Computed values

(0001)-oriented α-Al$_2$O$_3$ with a hydroxylated surface containing 15.3 bridged OH groups/nm², etch step *Al + *OH + HF(g) + H2O(g) → *Al-F + H2O(g) + H2O(g) (HF turning OH into H2O, with H2O as the proton's relay), surface area of 1.37 nm² per cell by r2SCAN+rVV10 → Bader charge of the reacting F atom at the transition state -0.86 e